compound, space group, functional, theoretical energy gap [eV]
Co1 Rh1, R3̄m, PBE, 0.00